* GaN, Mn$_{\mathrm{Ga}}$–Cd$_{\mathrm{Ga}}$ center, charge +1, spin 1, about Cs symmetry, nucleus: Ga with 4 N at 1.93 to 2.04 Å, 3.18 Å from the atom with the most spin: PBEsol on HSE06 geometries ⁶⁹Ga quadrupole coupling constant 24.3 MHz, spin-up minus spin-down electron count in the atom's Voronoi cell 0.008 electrons
* β-Ga$_2$O$_3$, Hf$_{\mathrm{Ga}}$–Be$_{\mathrm{Ga}}$ center, charge +1, spin 1/2, on the Ga site with 4 O at a mean 1.84 Å and the Ga site with 6 O at a mean 2.00 Å, about C1 symmetry, nucleus: Ga with 6 O at 1.92 to 2.11 Å, 2.11 Å from the atom with the most spin: DD-PBE0 on HSE06 geometries ⁶⁹Ga quadrupole coupling constant 22.3 MHz, spin-up minus spin-down electron count in the atom's Voronoi cell -0.006 electrons